{"compound": "Be3BN3", "space_group": "R3m", "system": "(10-14) surface", "method": "DFT (r2SCAN)", "remark": "may be polar", "specific surface energy [J/m2]": 1.80}
{"compound": "Y2AlThN4H (112) surface", "space_group": "I4/mcm, #140", "method": "DFT (r2SCAN)", "specific surface energy [J/m2]": 1.48}
{"compound": "PbIn6Hf(BO3)8 (01-15) surface", "space_group": "R-3, #148", "method": "DFT (r2SCAN)", "specific surface energy [J/m2]": 0.98}
{"compound": "MgCuAs (110) surface", "space_group": "P4/nmm, #129", "method": "DFT (r2SCAN)", "specific surface energy [J/m2]": 0.72}
{"compound": "MgAs2", "space_group": "I4122", "system": "(101) surface", "method": "DFT (r2SCAN)", "specific surface energy [J/m2]": 0.74}
{"compound": "Zr2Se (110) surface", "space_group": "Pnnm, #58", "method": "r2SCAN+rVV10", "specific surface energy [J/m2]": 1.62}
{"compound": "CsTa8Ga2Sb4 (001) surface", "space_group": "P4/mmm, #123", "method": "DFT (r2SCAN)", "specific surface energy [J/m2]": 0.25}
{"compound": "Li4Sr4Sb3As", "space_group": "Pmn21", "system": "(021) surface", "method": "r2SCAN+rVV10", "specific surface energy [J/m2]": 0.78}
{"compound": "CdAs2", "space_group": "I4122", "system": "(211) surface", "method": "DFT (r2SCAN)", "remark": "may be polar", "specific surface energy [J/m2]": 0.63}
{"compound": "Au7Cd", "space_group": "I4/mmm", "system": "(116) surface", "method": "DFT (r2SCAN)", "specific surface energy [J/m2]": 0.90}
{"compound": "lithium strontium orthosilicate (110) surface", "space_group": "Ama2, #40", "method": "DFT (r2SCAN)", "specific surface energy [J/m2]": 0.91}
{"compound": "Co4AlGe3", "space_group": "R3", "system": "(11-20) surface", "method": "DFT (r2SCAN)", "specific surface energy [J/m2]": 1.59}
{"compound": "Sr10Ca2Ga4Al10O32Te (130) surface", "space_group": "I-4, #82", "method": "DFT (r2SCAN)", "specific surface energy [J/m2]": 1.06}
{"compound": "tantalum hemicarbide (10-14) surface", "space_group": "P3m1, #156", "method": "DFT (r2SCAN)", "specific surface energy [J/m2]": 2.92}
{"compound": "CaPoO3", "space_group": "R-3", "system": "(01-12) surface", "method": "DFT (r2SCAN)", "specific surface energy [J/m2]": 0.49}
{"compound": "Li10Ca2Te3Se4 (0001) surface", "space_group": "P-3m1, #164", "method": "r2SCAN+rVV10", "specific surface energy [J/m2]": 0.40}